Calculated properties

Q: What does harmonic transition-state theory on rev-vdW-DF2 give for the reaction cyclo[CH(SiCl3)CHCHCHCH]* → (Cp)* + SiCl3* on Si-terminated hexagonal MoSi2(10-11) (remark: this method missed its lab check on barriers)?
A: The log10 of the forward rate constant in s⁻¹ (200 °C) is -5.4, the log10 of the forward rate constant in s⁻¹ (300 °C) is -2.0, the log10 of the forward rate constant in s⁻¹ (400 °C) is 0.4, the log10 of the backward rate constant in s⁻¹ (300 °C, per site at unit coverages) is -1.0 and the log10 of the reaction probability per collision from the gas (300 °C) is -9.1.

Q: What does ωB97X-D3(BJ) give for gaseous YCp2 (name: bis(cyclopentadienyl)yttrium)?
A: The shortest Y-C distance (center to ligand) is 2.606 Å, the longest Y-C distance (center to ligand) is 2.619 Å and the Cp-Y-Cp angle is 136 degrees.

Q: What does LAK on r2SCAN geometries give for a Ga atom (neighbours O at 1.83, 1.85, 1.87 and 1.89 Å; nearest metal Ga at 3.07 Å; 4.64 Å from the defect) at an O vacancy (charge +1; the missing O was bonded to 3 Ga; nearest metals Ga at 1.8 Å, Ga at 1.9 Å, Ga at 2.5 Å, Zn at 3.1 Å and Ga at 3.4 Å) in amorphous gallium zinc oxide with an atomic Ga:Zn ratio of 5:1 (remark: a learned potential made the glass; this form is never the stable one in HSE06)?
A: The net s spin on the atom (in its PAW sphere) is 0.003 electrons, the net p spin on the atom (in its PAW sphere) is 0.004 electrons and the net d spin on the atom (in its PAW sphere) is 0.001 electrons.

Task: estimate the r2SCAN+rVV10 result for tricarbonyl(2,3-dimethylbutadiene)ruthenium adsorbed on hydroxylated anatase TiO2(001), with 4.7 terminal OH per nm² (coverage 0.78 per nm², intact) (remark: the real surface's reconstruction is left out).
Answer: shortest hydrogen bond (O-H···O, from the surface's H to the acceptor) 1.95 Å and largest change in Ru-C bond length on adsorption -0.013 Å

Task: estimate the PBEsol ΔSCF on r2SCAN geometries result for As on Si's site in β-Si3N4 (space group P63/m) (charge -1, atom: N with 2 Si at 1.62 Å, 1.8 Å from the defect) (remark: such values missed their lab check).
Answer: core-level N 1s binding-energy shift (relative to the same site in the perfect crystal) -2.93 eV and core-level N 1s binding-energy shift (relative to the mean over N's sites in the perfect crystal) -3.22 eV

Q: What does PW6B95-D3(BJ)//ωB97X-D3(BJ) give for the oxidative addition reaction Pt(CH3)2(CO) + H2 → PtH2(CH3)2(CO) in the gas phase (remark: the same calculation in ωB97M-V missed its lab check on transition metals' reaction enthalpies; a species has a lower, rearranged form; strong spin-orbit coupling is left out; a species is a high-lying triplet, not what would really form)?
A: The reaction enthalpy at 298 K is 189.5 kJ/mol.

Task: estimate the HSE06 result for a N-for-O substitution in rutile stannic oxide (charge +1, spin 1, about Cs symmetry, nucleus: O with 3 Sn at 2.07 to 2.08 Å, 2.73 Å from the atom with the most spin, mean of 2 alike) (remark: this charge is never the stable one).
Answer: isotropic ¹⁷O hyperfine coupling a -4.96 MHz, axial ¹⁷O hyperfine coupling b (A∥ = a + 2b) -5.73 MHz, quadrupole coupling eQVzz/h of ¹⁷O 5.84 MHz, field-gradient asymmetry η 0.08, net spin on the atom (in its Voronoi cell) 0.059 electrons and net s spin on the atom (in its PAW sphere) 0.002 electrons

Task: estimate the r2SCAN+rVV10 result for wurtzite AlN with Zn on 8.33% of the cation sites and Si on 8.33% of the cation sites ((0001) film at 0% biaxial strain, one quasi-random Al40Zn4Si4N48 cell, uniform polarization reversal through the layered hexagonal structure).
Answer: mean travel of the anions relative to the cations 1.190 Å and effective charge of an anion over its travel -2.97 e

Task: estimate the r2SCAN+rVV10 result for the band of the symmetric C-H stretch of CH3 bonded to Si (3 modes per cell) at the reacting site after the step O-H* + SiMe3(NMe2) → O-SiMe3* + HNMe2 on hydroxylated monoclinic ZrO2(-111), with 4.5 bridging OH per nm² (1.3 nm² cell) (remark: such values missed their lab check in r2SCAN+rVV10; the product may have lower forms).
Answer: harmonic wavenumber (intensity-weighted mean) 3000 cm-1, anharmonic wavenumber (Morse estimate) 2872 cm-1 and harmonic wavenumber with D in place of H 2156 cm-1

Q: What does a collision-limit estimate on r2SCAN-D4//PBE0-D3(BJ) give for the gas-phase reaction CuCp(NCMe) → CuCp + MeCN (NCMe: acetonitrile) (remark: not checked against measurements)?
A: The log10 of an upper bound on the high-pressure rate constant in s⁻¹ (200 °C) is -3.2, the log10 of an upper bound on the high-pressure rate constant in s⁻¹ (300 °C) is 0.5 and the log10 of an upper bound on the high-pressure rate constant in s⁻¹ (400 °C) is 3.1.

Q: What does RPBE//rev-vdW-DF2 give for W(N(CH3)2)2 adsorbed on Si-terminated tetragonal WSi2(112) (remark: the same calculation in rev-vdW-DF2 missed its lab check)?
A: The formation energy (against W(s), CH4(g), NH3(g) and H2(g)) is 4.06 eV.

Q: What does rev-vdW-DF2//r2SCAN+rVV10 give for the etch step (*Si)SnF3 + *Si-F → *Si + *Si + SnF4(g) (SnF4 leaving, with a neighbour's F; once the site has reacted with 2 F2; Sn in place of the reacting Si atom) on Si(100)(2×1) with two F atoms per dimer (one on each Si) (1.18 nm² cell) (remark: r2SCAN+rVV10 missed its lab check on desorption; may include the relief of strain in an etched pit)?
A: The reaction energy (to the separated products) is 2.76 eV.